Compound, Symmetry, System, Functional, Remark, Result, measured
Hf2ZrSSe5, Cm, -2% biaxial strain in the (001) plane, HSE06+D3, -, volume 24.4 Å³/atom, -
TaAlW6, "P4/mmm, no. 123", -, WC, doubtful, density of states within about 0.2 eV of the Fermi level 0.743 states/eV per atom, -
AuCu2In, P4/mmm, -, DFT-PBEsol, without LO-TO splitting, highest zone-center phonon 192 cm-1, -
La2PdZnAs2O2, "P-4m2, no. 115", under uniaxial strain of +0.8% in the [100] direction, DFT (r2SCAN), -, density of states within about 0.2 eV of the Fermi level 0.442 states/eV per atom, -
HfTiNb8, "Cmmm, no. 65", (010)-plane biaxial strain: +3%, DFT (r2SCAN), without LO-TO splitting, highest zone-center phonon 228 cm-1, -
Co4PtAl5, "P4/mmm, no. 123", sheared by +3.38% between the [110] and [001] axes, PBEsol+DMFT, -, largest lasting moment of a d shell in the paramagnet 0.146 μB; largest instantaneous moment of a d shell 1.319 μB; mass enhancement of the quasiparticles 1.328, -
Cs3H2F, "Immm, no. 71", -, DFT (r2SCAN), -, theoretical smallest direct gap 3.189 eV, -
SnBiO2Br, "I4mm, no. 107", -, DFT (LDA), -, volume 19.0 Å³/atom, -
barium aluminum niobate, "Fm-3m, no. 225", at the lattice parameters of Ba2AlBiO6, DFT-PBEsol, without LO-TO splitting, highest zone-center phonon 695 cm-1, -
Cd2Be2SSe3, "P3m1, no. 156", -, DFT (r2SCAN), -, volume 21.9 Å³/atom, -
Zr3Ti3Al2Si, "P-62m, no. 189", -, PET-OMAD-S (machine-learned potential), -, shear modulus (Hill average) 43.59 GPa; Young's modulus (Hill average) 114.7 GPa; elastic constant C11 169.7 GPa; elastic constant C12 59.98 GPa; elastic constant C13 93.18 GPa; elastic constant C33 108.6 GPa, -
cubic antiperovskite Sr3SnO, -, -, DFT (r2SCAN), -, lattice constant a 5.146 Å; density 4.843 g/cm³; mean distance to the nearest neighbour 2.786 Å; mean distance from Sr to its 2 nearest neighbours 2.573 Å, "a = 5.12 Å (perovskite type, X-ray diffraction), density 4.78 g/cm³ (perovskite type)"